DFT results

bare rutile SnO2(110), surface Sn atom (bonded to 5 O; 1.6 Å below the surface's top heavy atom; one of 6 alike)
functional: r²SCAN ΔSCF on r²SCAN+rVV10 geometries
remark: its lab check passed, but had no case like this
initial-state term of ΔE_B(Sn 3d5/2) relative to the substrate line: 0.78 eV